First-principles data

* amorphous InGaZnO4 generated with a cooling rate of 3 K/ps, Ga atom (with a share of the trapped electrons; neighbours O at 1.91, 1.93 and 1.97 Å; nearest metal Zn at 2.42 Å; 3.77 Å from the defect) at interstitial H (charge -1; as a hydroxyl; nearest metals Zn at 2.5 Å, In at 2.6 Å, In at 2.7 Å, In at 2.7 Å and In at 2.7 Å): HSE06 ΔSCF on r2SCAN geometries (remark: not checked against measurements; a learned potential made the glass; metals trap two of the electrons, and in HSE06 such forms are almost never as stable as charge +1; includes a lasting rearrangement of the glass; without the cell's charged background, about 0.2 eV higher per unit of positive charge) Ga 2p XPS binding energy shift vs. the mean over Ga atoms in the defect-free film -0.64 eV
* polar o-Hf0.5Zr0.5O2 co-doped on the cation sublattice with Sc (6.25%) and P (6.25%), fully relaxed, single Hf14Zr14Sc2P2O64 SQS: HSE06 (remark: not checked against measurements) calculated band gap (counting any defect levels) 5.4 eV
* TiB2 [P6/mmm], gold diffusion via vacancies, substituting for Ti, as a complex with a vacant Ti site: r2SCAN (remark: not checked against measurements; may not be converged with the cell's size) vacancy–solute binding energy, positive for attraction 0.52 eV
* V_O defect in the vicinity of the interface between a-Al2O3 and the (001) surface of SnO, 2.7 Å into the amorphous Al2O3 from interface 1, total charge 0, reaction: the O vacancy + H2 → 2 H on its cations: HSE06+D3(BJ) + transition-state theory with a kT/h prefactor (remark: one path at one site in one model; not checked against measurements) log10 k_f (k_f in s⁻¹, ZPE-corrected) at 125 °C 6.5, log10 k_f (k_f in s⁻¹, ZPE-corrected) at 400 °C 9.4
* otherwise adsorbate-free GaAs(110) surface, reaction Al(CH3)2* → AlCH3* + CH3* (decomposition of an adsorbed fragment; the group's CH3 moves to a surface Ga atom that is bonded to its site, and its Al atom bonds to a surface As atom that is two bonds from its site) at two bonded surface atoms (Ga-CH3 and As-Al(CH3)2), slab model with a 1.35 nm² lateral cell: rev-vdW-DF2//r2SCAN+rVV10 (remark: not checked against measurements; the initial surface has a lower form; the surface rearranged as it relaxed) reaction energy ΔE 0.28 eV, reaction energy for forming the product at the most favourable site found 0.23 eV
* amorphous SiO2 with 4.1 OH per nm², band of the antisymmetric deformation of CH3 bonded to C (2 modes per cell) at the reacting site after the step O-H* + SiMe3(OEt) → O-SiMe2(OEt)* + CH4, 1.5 nm² cell: PBEsol (remark: such values missed their lab check in r2SCAN+rVV10; one small patch, and a learned potential made the glass; the product may have lower forms) intensity-weighted centroid of the harmonic frequencies 1408 1/cm
* monoclinic HfO2 [P2_1/c], Sc_Hf–Va_O center, O sublattice position coordinated by 3 Hf atoms, mean separation 2.08 Å, total spin magnetization 1 μB (charge state 0), 0 μB (charge state -1), metastable state of the -1 defect: r2SCAN mass-weighted lattice relaxation ΔQ between the 0 and -1 charge states 2.60 amu^½ Å, ΔR_max between charge states 0 and -1 0.15 Å
* fluorinated α-phase Al2O3(0001) with 10.2 F per square nanometre, reaction AlBr* + F* + HBr(g) → AlBr2* + HF(g) at a top Al atom (originally bonded to 3 F and 3 O), surface: rebuilt, cell area: 1.37 nm²: rev-vdW-DF2//r2SCAN+rVV10 (remark: not checked against measurements; the surface has many rebuilt forms, and lower ones may exist) ligand uptake energy (negative = exothermic) 0.47 eV
* amorphous gallium-zinc oxide (5:1 Ga:Zn), Ga atom (bonded to 5 O; 3.98 Å from the defect) at interstitial H (charge -1; as a hydroxyl; nearest metals Zn at 2.3 Å, Ga at 2.3 Å, Ga at 2.4 Å, Ga at 2.7 Å and Ga at 3.0 Å): LAK on r2SCAN geometries (remark: such values missed their lab check; a learned potential made the glass; metals trap two of the electrons; includes a lasting rearrangement of the glass) ⁷¹Ga quadrupolar coupling constant C_Q 9.3 MHz
* ZnTe (F-43m) with As on 6.25% of the Te sites (1.1×10²¹ cm⁻³), periodic array of neutral dopants, at the undoped r2SCAN+rVV10 lattice, site symmetry -43m: r2SCAN (remark: not checked against measurements) average bond length around As 2.408 Å, distance of As from the ideal lattice position 0.00 Å, avg. NN bond length of the replaced host atom (undoped) 2.633 Å
* amorphous mixed oxide of indium, gallium and zinc in the atomic proportions 5:1:6, O atom (bonded to 2 In and 1 Zn; 3.57 Å from the defect) at an O vacancy (charge +2; the missing O was bonded to 1 In and 3 Zn; nearest metals Zn at 2.2 Å, In at 2.3 Å, Zn at 2.3 Å, Zn at 2.9 Å and Zn at 3.7 Å): r2SCAN (remark: not checked against measurements; a learned potential made the glass; includes a lasting rearrangement of the glass; without the cell's charged background, about 0.2 eV higher per unit of positive charge; with the core hole its sign may differ) initial-state contribution to the O 1s binding energy shift from the average over O atoms in the defect-free film 0.30 eV, initial-state O 1s core-level shift (CLS) from the same atom's binding energy in the pristine structure 0.35 eV
* TaN [P-62m], Os solute, element-rich limits at μ_i = μ_i(pure element) or where a vacancy formation energy reaches zero, other compounds neglected: RPBE on r2SCAN geometries (remark: the same calculation in r2SCAN missed its lab check; may not be converged with the cell's size; this route is in doubt) equilibrium activation energy Q for diffusion via Ta vacancies in the Ta-rich limit, measured from its lowest-energy site 5.19 eV, activation energy for Ta-vacancy-mediated diffusion at equilibrium under N-rich conditions, referenced to the most stable site 3.22 eV
* Si2N2O [Cmc2_1], C_N–N_O center, charge -1, spin 1/2, about C1 symmetry, nucleus: Si with 1 O at 1.63 Å, 2 N at 1.73 Å and 1 C at 1.79 Å, 1.79 Å from the atom with the most spin: DD-PBE0 on HSE06 geometries N↑ − N↓ in the atom's Voronoi cell 0.020 electrons
* outward N diffusion step at the RuAl(110) surface terminated by Al and Ru, subsurface (up to 2.15 Å deep) → surface, most stable site of each, for the weakest-bound N at 5.3 atoms/nm² (4/cell), others still adsorbed: BEEF-vdW on rescaled rev-vdW-DF2 geometries (remark: not checked against measurements) E_a (overall, without ZPE) 0.37 eV
* diffusion of the pair of substitutional B and a vacancy on Si sites along the (112)[1-10] symmetric tilt grain boundary in C11b WSi2: RPBE (remark: not checked against measurements; a lower path may exist) diffusion barrier along [11-1] 2.65 eV, lowest activation energy for migration along the boundary minus that in the bulk 2.01 eV, migration barrier in the easiest direction minus the bulk's, plus the segregation energy -0.93 eV
* zinc-blende GeSi [F-43m], Rh on Si's site, ordered model, neutral, 1 unpaired electron, 1e20 defects/cm³: r2SCAN + T-matrix and Boltzmann transport (remark: this method missed its lab check; leaves out scattering by the defect's spin or reorientation; rough, as its electronic state depends on the k-points; the real, disordered material conducts heat much less well) lattice thermal conductivity κ_L at room temperature for a boundary mean free path of 20 nm 7.17 W/m-K, lattice thermal conductivity κ_L at room temperature for a boundary mean free path of 100 nm 13.1 W/m-K, lattice thermal conductivity κ_L at room temperature for a boundary mean free path of 1000 nm 18.6 W/m-K
* initially bare GaN(10-10) surface at HBr coverage of 4.1 nm⁻², reaction HBr(g) → HBr(surface, split or whole), periodic surface cell, 0.99 nm² in area: r2SCAN+rVV10 (remark: not checked against measurements) avg. reaction energy, zero to current coverage -3.38 eV, interval-averaged reaction energy (coverage from 3.0/nm² to the current coverage) -3.45 eV
* hydrogen-free silicon oxycarbide glass with 9 atomic percent carbon (simulated as Si42C10O64), reaction Si-C + HCl → Si-Cl + H-C of one molecule with one Si-C bond, reactive Si–C bond of 1.88 Å, one chosen for a low product, attacked Si bound to 3 O and 1 C, leaving C bound to 4 Si, angles 108°, 110° and 128° to the bond: PBE0-D3(BJ) on r2SCAN+rVV10 geometries (remark: the glass is a bond-switching model; the highest of 2 saddles) calculated band gap E_g at Γ for the transition structure 6.29 eV
* amorphous indium-gallium oxide (1:5 In:Ga), Ga atom (bonded to 5 O; 3.87 Å from the defect) at interstitial H (charge -1; as a hydroxyl; nearest metals Ga at 2.6 Å, Ga at 2.6 Å, Ga at 2.7 Å, Ga at 2.8 Å and Ga at 3.0 Å): LAK on r2SCAN geometries (remark: such values missed their lab check; a learned potential made the glass; metals trap two of the electrons, and in HSE06 such forms are almost never as stable as charge +1; includes a lasting rearrangement of the glass) ⁷¹Ga quadrupolar coupling constant C_Q 28.9 MHz
* 4H-SiC [P6_3mc], Mg_Si–O_i center, 4H polytype, charge -1, spin 1/2, on the quasi-cubic site of Si, about Cs symmetry, nucleus: Mg with 1 O at 1.94 Å and 4 C at 2.05 to 2.34 Å, part of the defect, 2.34 Å from the atom with the most spin: PBEsol on HSE06 geometries (remark: the isotropic part lacks core polarization) isotropic hyperfine constant a(²⁵Mg) 0.74 MHz, anisotropic ²⁵Mg hyperfine coupling constant b (A∥ = a + 2b) -0.29 MHz
* unpassivated InP(110) surface, etch step *InCl + HCl(g) → *InCl-Cl + H (on 1 P), where Cl is shared with In (HCl splitting its H-Cl bond; once the site has reacted with 1 HCl), periodic surface cell, 1.47 nm² in area: RPBE//r2SCAN+rVV10 (remark: not checked against measurements; a higher saddle may lie on the way; the product is barely a minimum; the saddle covers only a later part of the step; the saddle covers only part of the step) reverse activation energy 0.08 eV
* bare NiSi(010), in the setting Pnma, whose b is the shortest axis, C atom (bonded to N and 3 C) of intact adsorbed Ta(NtBu)(NEt2)3, coverage 0.44 per nm²: r2SCAN+rVV10 (remark: the thin slab distorts; the surface is metastable, as it has a lower form) interatomic distance between bonded C and N atoms 1.44 Å, d(C–C) 1.53 Å, Δz above the uppermost heavy atom of the adsorbate-free surface 6.0 Å
* the reaction Ru(acac)2(CO)2* → Ru(acac)2(CO)* + CO* on Ru(10-15) precovered with 5.9 O per nm², 1.69 nm² cell, acac: acetylacetonate: harmonic transition-state theory on RPBE//rev-vdW-DF2 (remark: the layer rearranges into a higher form than its reference, and a lower one may exist; the search may have missed a lower arrangement of the layer; may be too fast, as any rise to the separated fragments isn't counted; the reactant is unbound in this method, so this means little) base-10 logarithm of the forward reaction rate constant in s⁻¹ at 200 °C 13.0, base-10 logarithm of the forward reaction rate constant in s⁻¹ at 300 °C 13.1, base-10 logarithm of the forward reaction rate constant in s⁻¹ at 400 °C 13.1
* slab model of the antipolar orthorhombic Pbca Hf0.5Zr0.5O2 (011) surface (free-standing, 8 cation layers), hkl relative to a 10.0 Å × 5.2 Å × 5.1 Å cell, alternating Hf and Zr cation planes, each surface covered with 3 H2O per 73 Å² cell: r2SCAN+rVV10 (remark: not checked against measurements; sensitive to the arrangement of H) average bond length d_avg of O coordinated to 3 metal atoms at the surface with lower E_vac 2.12 Å, average net charge from Bader partitioning for oxygen bonded to 3 cations at the surface with the lower vacuum energy level -1.32 e, average bond length d of OH with 1 cation neighbor on the lower-vacuum-level side 1.99 Å, average Bader charge q(OH) at sites with 1 nearest-neighbour cation on the face of lower vacuum level -0.67 e, average cation–OH bond length for OH coordinated to 2 cations on the lower-vacuum-level face 2.16 Å, average Bader charge of OH bonded to 2 cations on the surface with the lower vacuum level -0.69 e